Calculated properties

When the ZnRhP(100) surface in Pnma is calculated with DFT (r2SCAN), the surface energy σ is 0.8 J/m2.